| crystal | symmetry | method | result |
|---|---|---|---|
| AlB5Sb5As | Pm | LDA | average volume per atom 18.2 Å^3/atom |
| Zr3As | Pm-3n, cubic | PET-OMat-S (machine-learned potential) | aggregate compressional wave velocity VP 4.537 km s⁻¹; polycrystalline transverse sound velocity 2.209 km s⁻¹; θD from elastic constants 270.2 K |